DFT results

We ran r²SCAN on Ti5NbAl2C4 in P3m1 and found that its N(E) within ~0.4 eV of E_F is 0.318 states/eV per atom.

We ran r2SCAN+rVV10 on F3InTa in Pm-3m (remark: doubtful: a missing or small moment may come from starting with too little spin, or none) and found that its N(E) within ~0.4 eV of E_F is 1.073 states/eV per atom.

We ran r2SCAN+D3(BJ) on S3Se7V2Zr3 in P3m1 and found that its N(E) within ~0.4 eV of E_F is 0.389 states/eV per atom, its spin polarization around the Fermi energy is 73.34 % and its maximum local spin moment is 1.490 μ_B.

We ran AM05 on AgCoNiSb4 in C2/m and found that its N(E) within ~0.4 eV of E_F is 0.558 states/eV per atom.

When NbWMn4 in P-3m1 is calculated with BLYP, the N(E) within ~0.4 eV of E_F is 1.485 states/eV per atom.

We ran HSE06 on MoZn12 in Im-3 and found that its N(E) within ~0.4 eV of E_F is 0.240 states/eV per atom.

When Ga4Al2NSb5 in Pm is calculated with r²SCAN, the N(E) within ~0.4 eV of E_F is 0.152 states/eV per atom.

When RhSn2 in Pnma (+1.8% shear strain between [001] and [100]) is calculated with PBEsol, the N(E) within ~0.4 eV of E_F is 0.471 states/eV per atom, the elastic strain energy is 0.910 meV per atom and the shear stress is 0.809 GPa.

We ran AM05 on CrMoN4V2 in P-3m1 (P-3m1 order with 18% unlike pairs) and found that its N(E) within ~0.4 eV of E_F is 0.393 states/eV per atom.

We ran r²SCAN on GeMo2Nb4Si3Zr2 in C2 and found that its N(E) within ~0.4 eV of E_F is 0.679 states/eV per atom.

We ran r²SCAN on As4Fe6Mg in P-6m2 and found that its N(E) within ~0.4 eV of E_F is 0.764 states/eV per atom, its spin polarization around the Fermi energy is -45.48 % and its maximum local spin moment is 2.374 μ_B.

When Cu2Ga2HfZr in P-6m2 (P-6m2 order with 25% unlike pairs) is calculated with r²SCAN, the N(E) within ~0.4 eV of E_F is 0.467 states/eV per atom.

We ran TASK on Y4SiPTeSe in Imma (C2/m order with 100% unlike pairs) and found that its N(E) within ~0.4 eV of E_F is 0.223 states/eV per atom.

We ran HSE06+D3(BJ) on HfSTe7Zr3 in P3m1 (at 1.5 GPa) and found that its N(E) within ~0.4 eV of E_F is 0.182 states/eV per atom.

When Cd4Se2Sn3Te5 in R3m is calculated with LDA, the N(E) within ~0.4 eV of E_F is 0.195 states/eV per atom.

We ran rVV10 on MoS8Ta2W in Pmm2 and found that its N(E) within ~0.4 eV of E_F is 0.485 states/eV per atom.